Relaxed structures from a DFT study of an adatom of O on free-standing monolayer 1T-HfS2

They can include metastable forms and reference structures, such as a clean host or a free molecule. Learned potentials proposed many of the starting structures, and made any amorphous part.

A slab (Hf36OS72, charge -1, net moment 1 μB), relaxed in HSE06:
109
Lattice="21.8967 0 0 -10.9484 18.9631 0 0 0 19" pbc="T T F"
S 5.489 1.062 7.821
S 9.134 1.065 7.777
S 12.787 1.069 7.817
S 3.664 4.222 7.823
S 7.321 4.227 7.796
S 10.983 4.23 7.82
S 1.808 7.357 7.812
S 5.49 7.378 7.782
S 9.154 7.397 7.822
S -3.667 10.524 7.845
S -0.022 10.514 7.793
S 3.644 10.522 7.774
S 7.319 10.538 7.821
S -1.853 13.684 7.791
S 1.809 13.685 7.755
S 5.483 13.689 7.797
S -3.673 16.849 7.808
S -0.013 16.856 7.77
S 3.649 16.865 7.795
S 16.451 1.043 7.932
S -0.024 4.179 7.92
S 14.647 4.204 7.895
S -1.836 7.347 7.86
S 12.8 7.39 7.858
S 16.436 7.362 7.888
S 10.964 10.582 7.898
S 14.593 10.552 7.888
S -5.504 13.698 7.859
S 9.129 13.723 7.934
S -7.341 16.852 7.919
S 7.337 16.877 7.945
S 1.829 1.056 7.974
S 18.279 4.166 7.962
S 12.747 13.746 7.963
S 20.14 0.958 8.17
S 10.901 16.961 8.17
Hf 7.325 0.006 9.231
Hf 10.953 0 9.213
Hf 5.509 3.18 9.249
Hf 9.144 3.17 9.227
Hf 3.668 6.339 9.235
Hf 7.317 6.333 9.229
Hf 1.823 9.48 9.218
Hf 5.477 9.484 9.218
Hf -0.01 12.636 9.206
Hf 3.634 12.633 9.2
Hf -1.827 15.801 9.214
Hf 1.81 15.793 9.197
Hf 5.44 15.782 9.238
Hf 3.706 0.028 9.31
Hf 1.878 3.195 9.312
Hf 12.779 3.161 9.276
Hf -3.637 6.312 9.334
Hf 0.012 6.32 9.298
Hf 10.96 6.327 9.272
Hf 14.604 6.323 9.316
Hf -5.472 9.482 9.306
Hf -1.827 9.476 9.267
Hf 9.127 9.486 9.28
Hf 12.779 9.485 9.317
Hf -3.654 12.642 9.266
Hf 7.278 12.629 9.283
Hf -7.3 12.656 9.335
Hf -5.468 15.813 9.296
Hf 3.628 18.95 9.279
Hf -1.803 3.149 9.44
Hf 16.42 3.164 9.396
Hf 10.951 12.638 9.399
Hf 9.079 15.742 9.434
Hf -9.122 15.826 9.441
Hf 7.225 18.954 9.434
Hf 0.137 0.078 9.7
S 1.815 11.589 10.643
S -0.004 14.741 10.64
S 3.602 14.722 10.647
S 7.334 2.116 10.669
S 10.943 2.095 10.673
S 14.56 2.084 10.748
S 3.732 2.154 10.731
S 1.877 5.331 10.723
S 5.501 5.291 10.671
S 9.126 5.267 10.684
S 12.767 5.263 10.722
S -3.635 8.445 10.736
S 3.654 8.447 10.659
S 7.287 8.428 10.677
S 10.942 8.423 10.724
S 14.606 8.432 10.747
S 0.018 8.452 10.693
S -5.451 11.592 10.736
S -1.81 11.597 10.685
S 5.427 11.569 10.675
S -3.619 14.752 10.69
S -5.392 17.922 10.72
S -1.805 17.903 10.654
S 1.784 17.878 10.671
S -1.802 5.315 10.792
S 16.421 5.284 10.791
S 9.086 11.567 10.752
S 12.788 11.579 10.793
S -7.245 14.745 10.791
S 7.167 14.669 10.762
S 5.338 17.835 10.761
S 18.232 2.098 10.856
S 0.116 2.303 10.901
S 10.934 14.741 10.857
S -8.894 17.912 10.9
O 9.883 18.347 11.065
S 8.478 17.536 11.245
